Calculated properties

tetragonal Hf2Nb2Cu (I4/mmm) by r²SCAN → ρλ figure of merit for c-axis transport 20.87 10⁻¹⁶ Ω m²
tetragonal ScHfCuZn (P4mm) by r²SCAN → ρλ figure of merit for c-axis transport 11.11 10⁻¹⁶ Ω m²
tetragonal Nb2CuSn (P4/mmm) by r²SCAN → ρλ figure of merit for c-axis transport 13.40 10⁻¹⁶ Ω m²
rhombohedral Ti3C2 (R3m) by r²SCAN → ρλ figure of merit for c-axis transport 25.38 10⁻¹⁶ Ω m²